DFT results

With transition-state theory on HSE06-D3(BJ)//r²SCAN+rVV10 (no better than guessing on published processes), we obtain for the initial uptake of tricarbonyl(2,3-dimethylbutadiene)ruthenium with no inhibitor on Si(100)-(2×1), with one H on each dimer atom versus methylated amorphous SiO2 (a model of SiOCH), with 2.8 Si-CH3 and 1.4 OH per nm² (precursor at 10 Pa) (remark: r2SCAN+rVV10 missed its lab check on sticking probabilities; first steps on ideal surfaces, not a film's selectivity; one patch of a glass that a learned potential made; the slab may have a lower form; this approach missed its lab check on selectivity; uptake on SiOCH may be too low) a log10 of the uptake rate on H-terminated Si over that on SiOCH (150 °C) of -2.2.